First-principles data

PBEsol + dilute-defect thermodynamics with r2SCAN vibrations run on Mo5Si3 in I4/mcm, tetragonal, interstitial silicon (Si_i), near-⟨001⟩ Si-Si split interstitial on the Si site (remark: not checked against measurements) finished: log₁₀ of the thermal-equilibrium defect concentration per lattice site at 400 °C at exact stoichiometry = -32.5, lg cd at thermal equilibrium, 400 °C, +0.2 at.% Mo off stoichiometry, cd per lattice site = -36.4, lg cd at thermal equilibrium, 400 °C, +0.2 at.% Si off stoichiometry, cd per lattice site = -28.5
r2SCAN + dilute-defect thermodynamics with r2SCAN vibrations run on Al3Ti in I4/mmm, tetragonal, Ti_Al–Al_i defect pair, most stable configuration found, D0_22 phase (remark: not checked against measurements; uses lower magnetic states in which it wasn't relaxed) finished: log₁₀ of the thermal-equilibrium defect concentration per lattice site at 400 °C at exact stoichiometry = -28.0, lg cd at thermal equilibrium, 400 °C, +0.2 at.% Al off stoichiometry, cd per lattice site = -33.4, lg cd at thermal equilibrium, 400 °C, +0.2 at.% Ti off stoichiometry, cd per lattice site = -22.8
PBEsol + dilute-defect thermodynamics with r2SCAN vibrations run on Pt2Si in I4/mmm, tetragonal, platinum on the silicon site (Pt_Si) (remark: not checked against measurements) finished: log₁₀ of the thermal-equilibrium defect concentration per lattice site at 400 °C at exact stoichiometry = -19.8, lg cd at thermal equilibrium, 400 °C, +0.2 at.% Pt off stoichiometry, cd per lattice site = -8.2, lg cd at thermal equilibrium, 400 °C, +0.2 at.% Si off stoichiometry, cd per lattice site = -36.9
RPBE + dilute-defect thermodynamics with r2SCAN vibrations run on Hf2Si in I4/mcm, tetragonal, silicon on the hafnium site (Si_Hf) (remark: not checked against measurements) finished: log₁₀ of the thermal-equilibrium defect concentration per lattice site at 400 °C at exact stoichiometry = -17.6, lg cd at thermal equilibrium, 400 °C, +0.2 at.% Hf off stoichiometry, cd per lattice site = -39.2, lg cd at thermal equilibrium, 400 °C, +0.2 at.% Si off stoichiometry, cd per lattice site = -2.7
r2SCAN + dilute-defect thermodynamics with r2SCAN vibrations run on TiSi in Pnma, Ti on Si's site paired with interstitial Si, lowest such form found (remark: not checked against measurements; uses lower magnetic states in which it wasn't relaxed) finished: log₁₀ of the thermal-equilibrium defect concentration per lattice site at 400 °C at exact stoichiometry = -41.6, lg cd at thermal equilibrium, 400 °C, +0.2 at.% Si off stoichiometry, cd per lattice site = -52.8, lg cd at thermal equilibrium, 400 °C, +0.2 at.% Ti off stoichiometry, cd per lattice site = -31.1
r2SCAN + dilute-defect thermodynamics with r2SCAN vibrations run on Al2Y in Fd-3m, Y vacancy (remark: this method missed its lab check on diffusion in compounds) finished: log₁₀ of the thermal-equilibrium defect concentration per lattice site at 400 °C at exact stoichiometry = -13.1, lg cd at thermal equilibrium, 400 °C, +0.2 at.% Al off stoichiometry, cd per lattice site = -6.6, lg cd at thermal equilibrium, 400 °C, +0.2 at.% Y off stoichiometry, cd per lattice site = -20.2
r2SCAN + dilute-defect thermodynamics with r2SCAN vibrations run on PtAl in P213, cubic, Al_Pt–Pt_i defect pair, minimum-energy arrangement from the configurations searched (remark: not checked against measurements) finished: log₁₀ of the thermal-equilibrium defect concentration per lattice site at 400 °C at exact stoichiometry = -31.3, lg cd at thermal equilibrium, 400 °C, +0.2 at.% Al off stoichiometry, cd per lattice site = -24.6, lg cd at thermal equilibrium, 400 °C, +0.2 at.% Pt off stoichiometry, cd per lattice site = -35.6
r2SCAN + dilute-defect thermodynamics with r2SCAN vibrations run on Al3Y in P63/mmc, hexagonal, interstitial yttrium (Y_i), Y-Al dumbbell on the Al site, approximately along ⟨1-10⟩ (remark: not checked against measurements) finished: log₁₀ of the thermal-equilibrium defect concentration per lattice site at 400 °C at exact stoichiometry = -35.7, lg cd at thermal equilibrium, 400 °C, +0.2 at.% Al off stoichiometry, cd per lattice site = -42.5, lg cd at thermal equilibrium, 400 °C, +0.2 at.% Y off stoichiometry, cd per lattice site = -23.0
r2SCAN + dilute-defect thermodynamics with r2SCAN vibrations run on Al3Zr in I4/mmm, tetragonal, aluminum monovacancy (V_Al), Wyckoff site of multiplicity 4, site symmetry mmm., D0_23 structure (remark: this method missed its lab check on diffusion in compounds) finished: log₁₀ of the thermal-equilibrium defect concentration per lattice site at 400 °C at exact stoichiometry = -13.0, lg cd at thermal equilibrium, 400 °C, +0.2 at.% Al off stoichiometry, cd per lattice site = -15.9, lg cd at thermal equilibrium, 400 °C, +0.2 at.% Zr off stoichiometry, cd per lattice site = -10.7
PBEsol + dilute-defect thermodynamics with r2SCAN vibrations run on RhSi in P213, interstitial Si, Si-Si dumbbell on Si's site, lowest such form found (remark: not checked against measurements) finished: log₁₀ of the thermal-equilibrium defect concentration per lattice site at 400 °C at exact stoichiometry = -39.1, lg cd at thermal equilibrium, 400 °C, +0.2 at.% Rh off stoichiometry, cd per lattice site = -44.4, lg cd at thermal equilibrium, 400 °C, +0.2 at.% Si off stoichiometry, cd per lattice site = -32.3
PBEsol + dilute-defect thermodynamics with r2SCAN vibrations run on Al4Ca in I4/mmm, tetragonal, calcium on the aluminum site (Ca_Al), site with 4 equivalent positions in the cell and -4m2 symmetry (remark: not checked against measurements) finished: log₁₀ of the thermal-equilibrium defect concentration per lattice site at 400 °C at exact stoichiometry = -17.8, lg cd at thermal equilibrium, 400 °C, +0.2 at.% Al off stoichiometry, cd per lattice site = -20.0, lg cd at thermal equilibrium, 400 °C, +0.2 at.% Ca off stoichiometry, cd per lattice site = -7.0
PBEsol + dilute-defect thermodynamics with r2SCAN vibrations run on CoSi in P213, cubic, Si_Co–Co_i defect pair, minimum-energy arrangement from the configurations searched (remark: not checked against measurements; the vibrations' electronic state is unsure) finished: log₁₀ of the thermal-equilibrium defect concentration per lattice site at 400 °C at exact stoichiometry = -43.7, lg cd at thermal equilibrium, 400 °C, +0.2 at.% Co off stoichiometry, cd per lattice site = -47.3, lg cd at thermal equilibrium, 400 °C, +0.2 at.% Si off stoichiometry, cd per lattice site = -36.5
r2SCAN + dilute-defect thermodynamics with r2SCAN vibrations run on Al8Mo3 in C2/m, monoclinic, aluminum on the molybdenum site (Al_Mo), multiplicity 2, point group 2/m at the site, lattice parameter β of 101 degrees (remark: not checked against measurements; uses lower magnetic states in which it wasn't relaxed) finished: log₁₀ of the thermal-equilibrium defect concentration per lattice site at 400 °C at exact stoichiometry = -23.5, lg cd at thermal equilibrium, 400 °C, +0.2 at.% Al off stoichiometry, cd per lattice site = -11.8, lg cd at thermal equilibrium, 400 °C, +0.2 at.% Mo off stoichiometry, cd per lattice site = -34.4
RPBE + dilute-defect thermodynamics with r2SCAN vibrations run on Pd2Si in P-62m, hexagonal, interstitial palladium (Pd_i), non-split, open-site interstitial, lowest E_f of those found (remark: not checked against measurements; the vibrations may not be converged with the k-points; the crystal distorts easily, so it may depend on the cell; may be far off, as the crystal is nearly unstable) finished: log₁₀ of the thermal-equilibrium defect concentration per lattice site at 400 °C at exact stoichiometry = -7.8, lg cd at thermal equilibrium, 400 °C, +0.2 at.% Pd off stoichiometry, cd per lattice site = -5.2, lg cd at thermal equilibrium, 400 °C, +0.2 at.% Si off stoichiometry, cd per lattice site = -10.8
r2SCAN + dilute-defect thermodynamics with r2SCAN vibrations run on Re2Al in I4/mmm, tetragonal, interstitial aluminum (Al_i), Al interstitial forming an Al-Re dumbbell on an Re lattice site, lowest found (remark: not checked against measurements) finished: log₁₀ of the thermal-equilibrium defect concentration per lattice site at 400 °C at exact stoichiometry = -54.3, lg cd at thermal equilibrium, 400 °C, +0.2 at.% Al off stoichiometry, cd per lattice site = -49.5, lg cd at thermal equilibrium, 400 °C, +0.2 at.% Re off stoichiometry, cd per lattice site = -59.2
RPBE + dilute-defect thermodynamics with r2SCAN vibrations run on CaSi2 in R-3m, interstitial Si, in an open site, not as a dumbbell, lowest such form found (remark: not checked against measurements) finished: log₁₀ of the thermal-equilibrium defect concentration per lattice site at 400 °C at exact stoichiometry = -13.7, lg cd at thermal equilibrium, 400 °C, +0.2 at.% Ca off stoichiometry, cd per lattice site = -16.8, lg cd at thermal equilibrium, 400 °C, +0.2 at.% Si off stoichiometry, cd per lattice site = -12.1